Simulation summary

| crystal | symmetry | case | theory | remark | calculated band gap [eV] | measured |
|---|---|---|---|---|---|---|
| orthorhombic SrMgPtGa2 | Imm2 | - | hybrid DFT (HSE06) | - | 0.00 | - |
| monoclinic RhSb3Se6S2 | C2/m | - | HSE06+D3(BJ) | - | 0.00 | - |
| (100) theta-Al2O3 surface | - | film thickness 11.5 Å | HSE06@PBE | - | 6.28 | bulk Al2O3 (θ, C2/m): band gap = 7.4 eV |
| (100) monoclinic SrCuTaS4 surface | P21/m | film thickness 11.1 Å | hybrid DFT (HSE06) | - | 0.50 | - |
| (001) monoclinic Ni4Au2Si7 surface | C2/m | film thickness 14.9 Å | hybrid DFT (HSE06) | - | 0.00 | - |
| (110) tetragonal PtPd5Ag4 surface | P4/mmm | film thickness 5.9 Å | hybrid DFT (HSE06) | - | 0.00 | - |
| (110) cubic Po surface | Pm-3m | film thickness 11.7 Å | SOGGA | - | 0.00 | bulk Po (Pm-3m): band gap = 0 eV (metallic, no gap) |
| orthorhombic GaVO4 | Cmcm | - | HSE03 | - | 4.61 | - |
| (001) orthorhombic ZrPtGa2 surface | Pnma | film thickness 4.9 Å | HSE12 | - | 0.00 | - |
| (100) monoclinic PtCuAl4 surface | C2/m | film thickness 20.2 Å | hybrid DFT (HSE06) | - | 0.00 | - |
| cubic Mo3Sb | Pm-3n | - | DFT (PBEsol) | - | 0.00 | - |
| (111) cubic MnSb2 surface | Pa-3 | film thickness 7.5 Å | DFT (PBEsol) | - | 0.00 | - |
| hexagonal NbPd3 | P63/mmc | - | hybrid DFT (HSE06) | - | 0.00 | - |
| La6Ag5Al | - | (010)-oriented film, approximately 8 Å thick, {110} in cubic notation, with zinc replacing the outermost silver | hybrid DFT (HSE06) | - | 0.00 | - |
| Fe2Si | P-62m | (10-10) surface, 22.2 Å film | DFT (PBEsol) | - | 0.00 | - |
| Ge4P7N | R3 | - | DFT (PBEsol) | - | 0.00 | - |
| Si3CSn2 | Cm | (010) surface, 7.7 Å film | optB88-vdW | - | 0.00 | - |
| (101) tetragonal Co2PtNi2Al5 surface | P4/mmm | film thickness 8.3 Å | DFT (PBEsol) | - | 0.00 | - |
| FeCo4Pt | - | (10-10)-oriented film, thickness ~10 Å, Ni replacing the outermost Co atoms | DFT (r2SCAN) | - | 0.00 | - |
| (010) orthorhombic CuPS surface | Pnma | film thickness 7.1 Å | DFT (PBEsol) | doubtful: the gap is so narrow that the bands may be crossed or inverted | 0.04 | - |
| (010) monoclinic HfNb3C2N2 surface | Cm | film thickness 4.6 Å | optB88-vdW | - | 0.00 | - |
| Y3Si | Pnma | - | HSE12s | - | 0.00 | - |
| tetragonal RbSrCl2Br | P4/mbm | - | SCAN | - | 5.28 | - |
| orthorhombic Ta2Ge | Pnma | - | r²SCAN-L | - | 0.00 | Ta2Ge (phase not stated): band gap = 0 eV (a metal, no gap) |
| Cd3Zn2S5 | - | (100)-oriented film, approximately 8 Å thick, {110} in cubic notation, with selenium replacing the outermost sulfur | hybrid DFT (HSE06) | - | 2.66 | - |
| monoclinic Cu2HgSiTeS3 | Cm | - | AM05 | - | 0.24 | - |
| tetragonal BaLa4 | I4/mmm | - | HSEsol | - | 0.00 | - |
| RuCo2 | Immm | - | PBEsol+DMFT | - | 0.00 | - |
| tetragonal Ti2IrSi2 | P4/mbm | - | HISS | - | 0.00 | - |
| (100) tetragonal MoAlSb surface | I4mm | film thickness 5.2 Å | hybrid DFT (HSE06) | - | 0.00 | - |
| monoclinic Zn2Si2PSbAs2 | C2 | - | hybrid DFT (HSE06) | - | 1.48 | - |
| Yb2Si2O7 | - | (110)-oriented film, thickness ~11 Å, S replacing the outermost O atoms | hybrid DFT (HSE06) | 4f levels left out | 5.11 | - |